DFT results

surface reaction Ta(NH2)(HI)I2* → Ta(NH2)I2* + HI* on the N termination of ε-phase TaN(10-11) by rev-vdW-DF2 (remark: the saddle is mainly another motion than the bond's breaking; further bonds break past the saddle) → Ta–I distance in the transition state, breaking bond 2.94 angstrom, magnitude of the imaginary frequency at the transition state in the rigid-slab approximation 209 cm-1, net Bader charge of the adsorbate at the transition state -0.45 e, zero-point energy contribution to the forward activation barrier -0.03 eV
the reaction TaI5* → TaI4* + I* on Si-terminated TaSi2(10-12) by rev-vdW-DF2 (remark: the saddle has no imaginary mode on a rigid slab; the saddle is mainly another motion than the bond's breaking; further bonds break past the saddle) → Ta–I distance in the transition state, breaking bond 2.98 angstrom, net Bader charge of the adsorbate at the transition state -0.70 e, zero-point energy contribution to the forward activation barrier -0.01 eV